Calculated properties

hafnon (hafnium silicate), Al substitutional on Si paired with an interstitial H atom, charge +1, spin 1/2, about C1 symmetry, nucleus: Al with 4 O at 1.68 to 1.81 Å, part of the defect, 1.81 Å from the atom with the most spin
functional: hybrid DFT (HSE06)
²⁷Al quadrupolar coupling constant: -19.5 MHz
asymmetry parameter of the electric-field-gradient (EFG) tensor: 0.59
Voronoi atomic spin population ρ: -0.004 electrons
l = 0 projected spin population in the atom's PAW sphere: -0.002 electrons
p-projected spin magnetization within the atom's PAW sphere: -0.005 electrons
d-projected spin magnetization within the atom's PAW sphere: 0.001 electrons

dissociation of adsorbed SiBr3CH3 into adsorbed SiBr2CH3 and Br on Mo/Si-terminated tetragonal MoSi2(110)
functional: harmonic transition-state theory on optB88-vdW//rev-vdW-DF2
remark: the same calculation in rev-vdW-DF2 missed its lab check on barriers; further bonds break past the saddle
decadic logarithm of the forward rate coefficient in s⁻¹ at 200 °C: 8.4
decadic logarithm of the forward rate coefficient in s⁻¹ at 300 °C: 9.2
decadic logarithm of the forward rate coefficient in s⁻¹ at 400 °C: 9.7
common logarithm of the rate constant of the back reaction in s⁻¹ per site, at 300 °C and unit coverages: 4.7
log10 of the reaction probability per gas-surface collision at 300 °C: 0.0